{"formula": "Sr3AlP3", "sg": "Pnma", "xc": "r2SCAN+rVV10", "mean atoms-in-molecules (AIM) charge on Sr [e]": 1.42, "mean atoms-in-molecules (AIM) charge on Al [e]": 2.01, "mean atoms-in-molecules (AIM) charge on P [e]": -2.09}
{"formula": "C₁₃H₁₄BrCuN₃O₆", "sg": "P-1, No. 2", "xc": "r2SCAN+rVV10", "mean atoms-in-molecules (AIM) charge on N [e]": -0.57, "mean atoms-in-molecules (AIM) charge on H [e]": 0.25, "mean atoms-in-molecules (AIM) charge on Cu [e]": 1.16, "mean atoms-in-molecules (AIM) charge on C [e]": 0.20, "mean atoms-in-molecules (AIM) charge on O [e]": -0.91, "mean atoms-in-molecules (AIM) charge on Br [e]": -0.09}
{"formula": "CsNdSe₂O₆", "sg": "C2/c, No. 15", "xc": "r2SCAN", "mean atoms-in-molecules (AIM) charge on Cs [e]": 0.88, "mean atoms-in-molecules (AIM) charge on Nd [e]": 2.32, "mean atoms-in-molecules (AIM) charge on Se [e]": 2.01, "mean atoms-in-molecules (AIM) charge on O [e]": -1.20}
{"formula": "Zr6MoRh5", "sg": "Cmmm", "xc": "r2SCAN", "mean atoms-in-molecules (AIM) charge on Zr [e]": 1.50, "mean atoms-in-molecules (AIM) charge on Mo [e]": -1.06, "mean atoms-in-molecules (AIM) charge on Rh [e]": -1.59}